amorphous In-Ga-Zn oxide (In:Ga:Zn = 1:1:2), O atom (neighbours Zn at 1.96 Å (which has 3 O), Zn at 2.02 Å (4 O), In at 2.19 Å (6 O), Ga at 2.23 Å (6 O), In at 2.37 Å (4 O); 3.15 Å from the defect) at an O vacancy with one H 3.1 Å away (charge 0; as H on metal; the missing O was bonded to 2 Ga and 1 Zn; the metals nearest to the vacant site are In at 1.9 Å, Zn at 2.2 Å, Ga at 2.7 Å, In at 3.0 Å and Ga at 3.1 Å) by LAK on r²SCAN geometries (remark: not checked against measurements; a learned potential made the glass; it may ionize in a larger cell; this form is never the stable one in HSE06) => isotropic component of the ¹⁷O hyperfine tensor -102 MHz, smallest-magnitude principal value of the ¹⁷O hyperfine tensor -86.0 MHz, intermediate-magnitude principal component of the oxygen-17 hyperfine interaction -86.0 MHz, ¹⁷O hyperfine tensor eigenvalue of greatest magnitude -134 MHz